Computed values

## corundum-type Co2O3
r²SCAN results
modulus of rigidity: 169.8 GPa
Young modulus: 424 GPa

## CaMn(PO4)2 (C2/m), (201) face
r2SCAN+U results
surface energy σ: 0.91 J/m^2